Computed values

When the WOCl4⁺ + C2H4 + 2e⁻ channel in electron ionization of gas-phase WOCl4(C2H4) is calculated with ωB97M-V//ωB97X-D3(BJ) (remark: not checked against measurements), the thermodynamic threshold energy at 0 K is 10.67 eV.
We ran HSE06 on r2SCAN geometries on a Zn atom (bonded to 4 O; 3.82 Å from the defect) at an O vacancy holding two H (charge 0; as two H on metals; the missing O was bonded to 2 In and 2 Zn; nearest metals Zn at 1.9 Å, Zn at 2.3 Å, In at 2.4 Å, In at 2.6 Å and Zn at 2.7 Å) in amorphous In-Zn oxide (In:Zn = 1:3) (remark: such values missed their lab check; a learned potential made the glass; includes a lasting rearrangement of the glass) and found that its ⁶⁷Zn NQCC (C_Q) is 16.9 MHz.
We ran RPBE//r2SCAN+rVV10 on the etch step *Pt + *O → PtO(g) (the Pt is an adatom, and takes O from the terrace) on Pt(111) with a terrace O density of 0.9 per nm² (1.07 nm² cell) (remark: not checked against measurements; its electronic state is in doubt; the open-shell product is less sure) and found that its overall barrier including desorption (largest rise from any state to a later one) is 2.32 eV.
When a Ga atom (bonded to 5 O; 3.95 Å from the defect) at interstitial H (charge -1; as H on metal; nearest metals Zn at 1.6 Å, Ga at 1.7 Å, Zn at 3.0 Å, Zn at 3.2 Å and Ga at 3.3 Å) in amorphous InGaZnO4 (a-InGaZnO4) is calculated with r2SCAN meta-GGA (remark: such values missed their lab check; a learned potential made the glass; usually not the lowest form at this charge), the C_Q(⁷¹Ga) is 14.4 MHz and the EFG tensor asymmetry is 0.48.
When the [Cu(OH)(H2O)4]⁺ cation in water (square pyramidal, doublet) is calculated with B3LYP-D4/C-PCM with 12 explicit outer waters, the mean bond length ⟨Cu–OH⟩ is 1.920 angstrom, the mean bond length ⟨Cu–Ow⟩ is 2.109 angstrom, the nHB donated to outer-shell waters is 8 and the count of accepted hydrogen bonds from outer-sphere water is 4.
When a rutile cell of 8 TiO2 formula units in which 1 Lu and 1 Ta occupy Ti sites (lowest arrangement found, stress-free, space group Cm) is calculated with r2SCAN+rVV10 (remark: not checked against measurements), the effective number of nearest neighbors around Lu is 6, the maximum Lu displacement from the ideal position is 0.01 angstrom, the mean bond distance around Ta is 1.980 angstrom, the shortest Ta bond length is 1.950 angstrom, the effective number of nearest neighbors around Ta is 5.9 and the maximum Ta displacement from the ideal position is 0.07 angstrom.
When Li on Ga's site in wurtzite GaN (space group P63mc) (charge +1, spin 3/2, about Cs symmetry, nucleus: N with 3 Ga at 1.91 to 1.92 Å and 1 Li at 1.95 Å, 3.35 Å from the atom with the most spin) is calculated with HSE06 hybrid DFT (remark: a lower, rearranged state exists; the ground state is unsure), the ¹⁴N Fermi contact hyperfine constant is 3.58 MHz, the nitrogen-14 anisotropic hyperfine parameter (A∥ − a)/2 is 2.24 MHz, the ¹⁴N nuclear quadrupole coupling constant is -0.72 MHz, the asymmetry parameter of the electric-field-gradient (EFG) tensor is 0.06, the site spin magnetisation (Voronoi-cell integration) is 0.162 electrons and the spin-up minus spin-down s occupation in the atom's PAW sphere is 0.006 electrons.
When a C atom (bonded to H and 2 C, and to Ru of the surface) of intact adsorbed Pt(MeCp)Me3 on Ru(0001) surface with a 1/4 ML p(2×2) oxygen adlayer in hcp hollow sites (coverage 0.99 per nm²) is calculated with r2SCAN+rVV10 (remark: partly dissociated, with a bond stretched by over 18%), the carbon–hydrogen bond length is 1.10 angstrom, the length of the shortest carbon–carbon bond is 1.46 angstrom, the length of the longest carbon–carbon bond is 1.47 angstrom, the C–Ru bond length to the surface is 2.21 angstrom and the perpendicular height above the outermost heavy atom of the adsorbate-free substrate is 1.0 angstrom.